First-principles data

p(2×2)-O on Ru(0001) at a quarter monolayer in hcp hollows, band of the C-H stretch of CH3 bonded to Al and Ru (the higher in wavenumber of 2 such; one mode per cell) at the reacting site after the step AlMe3 → AlMe2* + Me*, supercell cross-section 1.0 nm² by PBEsol (remark: the product may have lower forms) => mean length of the stretching bonds 1.108 Å
prereaction complex for gas-phase formation of InClF₂ and HCl from InCl₂F and HF by protonolysis, S = 0 by PBE0-D3(BJ)//ωB97X-D3(BJ) (remark: not checked against measurements) => enthalpy at 298 K relative to the separated reactants -38.6 kJ/mol
clean W(110) surface after addition of 14.2 Cl/nm², recoil ejection of Cl from the surface, primary knock-on atom Cl in the topmost position, 1 Cl–W bond to the slab, directed along the normal toward vacuum, 0.85 nm² cell, 0 K by r²SCAN molecular dynamics (remark: not checked against measurements) => outward kinetic energy left to the Cl once it has escaped (estimated after a recoil of 4.749 eV) 0.19 eV, outward kinetic energy left to the Cl once it has escaped (estimated after a recoil of 5.894 eV) 1.48 eV
a C dangling bond (backed by three Si) with added F near the interface of SiO2 on the polar faces of 4H-SiC (model 3), 0.9 Å into the 4H-SiC from interface 2, the C face, (000-1), of 4H-SiC against SiO2 by r2SCAN (remark: one site in one model; the site was built around H, so may be tight; a lower structure may be missing; not checked against measurements) => binding energy (positive if bound) relative to a free F atom (charge 0 before and after) 3.44 eV, binding energy (positive if bound) relative to a free F atom (Fermi level at the VBM of 4H-SiC) 3.44 eV, binding energy (positive if bound) relative to a free F atom (Fermi level at mid-gap of 4H-SiC) 3.44 eV, binding energy (positive if bound) relative to a free F atom (Fermi level at the CBM of 4H-SiC) 2.41 eV
wurtzite gallium mononitride, Ag at the Ga position (Ag_Ga), charge -1, spin 1/2, about C3v symmetry, nucleus: Ga with 4 N at 1.95 to 1.96 Å, 7.3 Å from the atom with the most spin by DD-PBE0 on HSE06 geometries (remark: the isotropic part lacks core polarization) => isotropic ⁶⁹Ga hyperfine coupling a 10.4 MHz, axial ⁶⁹Ga hyperfine coupling b (A∥ = a + 2b) 0.90 MHz
vitreous Nb₂O₅, reaction Nb-O + HCl → Nb-Cl + H-O of one molecule with one Nb-O bond, attack at the Nb of one NbO7 unit, 1.94 Å bond taken as typical, leaving O shared by 2 Nb with a bridging angle of 166° by r²SCAN+rVV10 (remark: this method missed its lab check on reaction energies; a learned potential made the glass; other bonds change too; the search is unsure in glasses with a metal; the molecule falls apart with no barrier; the attacked bond doesn't fully break) => reaction energy (from the free gas and the empty glass, negative if favourable) -0.03 eV
reduced-density amorphous InGaZnO₄ (ρ = 5.24 g cm⁻³), O atom (bonded to 1 In and 2 Ga; 3.08 Å from the defect) at an O vacancy with one H 2.6 Å away (charge -1; as H on metal; the missing O was bonded to 2 In and 2 Zn; the metals nearest to the vacant site are In at 1.6 Å, In at 2.0 Å, Zn at 2.2 Å, Zn at 2.3 Å and Ga at 3.4 Å) by HSE06 on r²SCAN geometries (remark: such values missed their lab check; a learned potential made the glass; metals trap two of the electrons, and in HSE06 such forms are almost never as stable as charge +1) => quadrupole coupling C_Q of ¹⁷O 5.22 MHz
Ge(100)-(2×1):Br with one Br on each dimer atom, etch step (*Ge)GeBr3 + F(g) → *Ge• + GeBr3F(g) (F• breaking the last Ge-Ge back bond; once the site has reacted with 2 Br2), 1.28 nm^2 surface supercell by rev-vdW-DF2//r²SCAN+rVV10 (remark: not checked against measurements; includes the strain of a crowded layer; other bonds change too) => reaction energy (from the separated reactants to the separated products) -5.34 eV, reaction energy (from the separated reactants to the adsorbed products, before desorption) -5.70 eV, desorption energy of the gaseous product 0.36 eV
single Fe adatom on unpassivated W-terminated WC(0001) by r²SCAN+rVV10 (remark: this method missed its lab check on barriers) => hopping diffusion barrier in the easiest direction 0.278 eV
Mo₃Si (trimolybdenum silicide) (space group Pm3̄n, #223), Ca at the Si position (Ca_Si) by optB86b-vdW on r²SCAN geometries (remark: not checked against measurements) => solution energy (against bulk Ca and bulk Si) 4.79 eV
surface-hydroxylated m-ZrO₂(001) (7.5 OH_br/nm²), Ti atom (in C9H21O3Ti; bonded to 3 O, and to 3 O of the surface) of the adsorbed product of the step O-H* + Ti(OiPr)4 → O-Ti(OiPr)3* + iPrOH, areal coverage of 0.93 per square nanometer by r²SCAN ΔSCF on r²SCAN+rVV10 geometries (remark: not checked against measurements; the product may have lower forms; less sure for a transition metal in a compound) => core-level Ti 2p3/2 binding-energy shift (relative to Ti bonded to 4 O in gaseous Ti(OiPr)4) 0.20 eV, initial-state part of the Ti 2p3/2 shift (relative to Ti bonded to 4 O in gaseous Ti(OiPr)4) 1.43 eV, final-state (screening) part of the Ti 2p3/2 shift (relative to Ti bonded to 4 O in gaseous Ti(OiPr)4) -1.23 eV
SiF₃N(CH₃)₂ on the Co/Si-terminated (110) surface of CoSi₂ by detailed balance with unit sticking on optB88-vdW//rev-vdW-DF2 (remark: the same calculation in rev-vdW-DF2 missed its lab check on binding energies) => log10 of the desorption rate constant in s⁻¹ (200 °C) 11.3, log10 of the desorption rate constant in s⁻¹ (300 °C) 12.4, log10 of the desorption rate constant in s⁻¹ (400 °C) 13.1
beta-Ga2O3 (space group C2/m), Pb on Ga's site, on the Ga site with 6 O neighbours at a mean 2.00 Å, net spin 0 μB at charge +1 and 1 μB at charge 0 by DD-r²SCAN (remark: one charge is never the lowest (negative U)) => mass-weighted displacement ΔQ between the charge states (+1/0) 2.47 amu^½ Å, largest displacement of an atom between the charge states (+1/0) 0.19 Å
F adsorbed on clean Nb(110), coverage 4.3 nm⁻², removal of one surface atom as Nb(g), 0.92 nm^2 surface supercell by rev-vdW-DF2//r²SCAN+rVV10 (remark: not checked against measurements; an upper bound) => removal energy (at the easiest site found, with any ligands taken from the surface) 8.31 eV
gas-phase protolysis Cu(P(CH3)3)(acac) + HI → Cu(P(CH3)3)I + Hacac, Hacac: acetylacetone (enol), acac: acetylacetonate by r²SCAN-D4//ωB97X-D3(BJ) (remark: the same calculation in ωB97M-V missed its lab check on transition metals' reaction enthalpies) => reaction enthalpy at 298 K -64.2 kJ/mol
TiSi₂ (titanium disilicide) (space group Cmcm, #63), Cr interstitial (Crᵢ) by r2SCAN => Bader charge of Cr -0.47 e, magnetic moment of Cr 0 μB, relaxation volume 20.8 Å³, shortest Cr-Si distance 2.17 Å, shortest Cr-Ti distance 2.59 Å
ZnO:Ti (P6₃mc) with [Ti] = 5.9×10²⁰ cm⁻³ (1.39% of Zn sites), regularly spaced neutral dopants, constrained to the pristine r2SCAN cell, no SO coupling by LAK on r²SCAN geometries (remark: the same calculation in HSE06 missed its lab check) => optical effective mass along c (undoped host with as many electrons in rigid bands) 0.458 m_e, optical effective mass perpendicular to c (undoped host with as many electrons in rigid bands) 0.475 m_e
amorphous indium gallium zinc oxide with an atomic ratio of In:Ga:Zn = 2:1:1, O atom (of a hydroxyl; neighbours Ga at 2.12 Å (which has 5 O), In at 2.15 Å (5 O), In at 2.27 Å (6 O); H at 0.975 Å; 0.97 Å from the defect) at interstitial H (charge -1; as a hydroxyl; nearest metals In at 2.4 Å, Ga at 2.5 Å, In at 2.8 Å, In at 2.8 Å and In at 3.2 Å) by LAK on r²SCAN geometries (remark: such values missed their lab check; a learned potential made the glass; it may ionize in a larger cell; metals trap two of the electrons, and in HSE06 such forms are almost never as stable as charge +1; includes a lasting rearrangement of the glass) => quadrupole coupling C_Q of ¹⁷O -5.30 MHz, field-gradient asymmetry η 0.18
4-atom Sb cluster on the bare RuO₂(110) surface, lowest-energy 3D or upright configuration by PBEsol (remark: the slab's magnetism may be an artefact) => shortest Sb-Sb distance within the cluster 2.82 Å, shortest distance to a surface O atom 2.04 Å, net Bader charge on the cluster 1.73 e, net Hirshfeld spin moment on the cluster 0.0 μB, adhesion energy against the free cluster frozen in this shape (positive if bound) 4.58 eV
4H-carborundum (space group P6₃mc, #186), Ag at the Si position (Ag_Si), 4H polytype, charge -1, spin 1, on the hexagonal site of Si, about C3v symmetry, nucleus: C with 4 Si at 1.88 to 1.89 Å, 2.91 Å from the atom with the most spin, mean of 3 alike by r²SCAN on HSE06 geometries (remark: in a test radical the isotropic part was over 25% off the all-electron value) => isotropic ¹³C hyperfine coupling a 4.21 MHz, axial ¹³C hyperfine coupling b (A∥ = a + 2b) 1.18 MHz
diamond cubic Si (space group Fd-3m), Te on Si's site next to Te on Si's site, charge +2, atom: Si with 3 Si at 2.33 to 2.35 Å and 1 Te at 2.58 Å, 2.6 Å from the defect by PBEsol ΔSCF on r²SCAN geometries (remark: such values missed their lab check; one k-point can split like atoms by about 0.3 eV; the frozen core may make Si's shifts 10 to 20% too large) => core-level Si 2p binding-energy shift (relative to the perfect crystal) 0.98 eV
α-cristobalite SiO₂ (101) with a trimethylsiloxy grafting density of 2.4 nm⁻² and a surface OH density of 2.4 nm⁻², C atom (in a molecule with no bond to the surface; bonded to 4 C; one of 2 alike) of intact adsorbed 2,2,6,6-tetramethyl-3,5-heptanedione (enol), areal coverage of 0.61 per square nanometer by r²SCAN ΔSCF on r²SCAN+rVV10 geometries (remark: not checked against measurements; one of several forms of this termination) => core-level C 1s binding-energy shift (relative to C bonded to 4 C in gaseous Hthd, a mean over 2 such atoms) -0.36 eV, initial-state part of the C 1s shift (relative to C bonded to 4 C in gaseous Hthd, a mean over 2 such atoms) 0.35 eV, final-state (screening) part of the C 1s shift (relative to C bonded to 4 C in gaseous Hthd, a mean over 2 such atoms) -0.71 eV
Cr on the Ga site at the 180° domain boundary on the (213̄0) plane in wurtzite GaN, IDB* domain wall, kink-to-kink distance 2½ cells, step carried by the kinks already present, charge state q = 0, planar defect density of 1 per 87 Å² of wall by r²SCAN on r²SCAN+rVV10 geometries (remark: not checked against measurements) => binding energy to the wall (positive if they attract) 0.281 eV, size of its energy difference between the two domains 0.002 eV
interstitially incorporated H₂ molecule in amorphous-phase In₂O₃, void-adjacent site average by r²SCAN + transition-state theory (remark: a learned potential made the glass; not checked against measurements) => log10 of the lowest-barrier hop's rate per second (charge 0, H2 moves to another place, at 100 °C) 2.7, log10 of the lowest-barrier hop's rate per second (charge 0, H2 moves to another place, at 250 °C) 5.5, log10 of the lowest-barrier hop's rate per second (charge 0, H2 moves to another place, at 400 °C) 7.1